| compound | system | method | remark | mean cation Bader charge in cation layer 1 (counted from the face with the higher vacuum level) [e] | mean cation Bader charge in cation layer 2 (counted from the face with the higher vacuum level) [e] | mean cation Bader charge in cation layer 3 (counted from the face with the higher vacuum level) [e] | mean cation Bader charge in cation layer 4 (counted from the face with the higher vacuum level) [e] | mean cation Bader charge in cation layer 5 (counted from the face with the higher vacuum level) [e] | mean cation Bader charge in cation layer 6 (counted from the face with the higher vacuum level) [e] |
|---|---|---|---|---|---|---|---|---|---|
| freestanding Hf₀.₅Zr₀.₅O₂ membrane with (010) faces and 8 cation layers, derived from the monoclinic P21/c polymorph | alternating Hf and Zr planes, bare surfaces | r2SCAN+rVV10 | not checked against measurements | 2.61 | 2.65 | 2.66 | 2.66 | 2.66 | 2.66 |